amorphous InGaZnO4 with 6.9 OH per nm², reaction HfCl4 → HfCl3* + Cl*, 1.16 nm² cell by optB88-vdW//r2SCAN+rVV10 (remark: not checked against measurements; one patch of a glass that a learned potential made; other bonds change too; the slab has a lower form) -> ΔE_rxn (separated reactants → adsorbed products, surface annealed) -3.01 eV